DFT results

crystal & space group & case & theory & formation enthalpy [eV] \\
\hline
Sn3PtS6Te2 & Cm & neutral Te vacancy (next to 1 Pt and 2 Sn), 24-atom cell, from the pure elements & PBEsol & 0.96 \\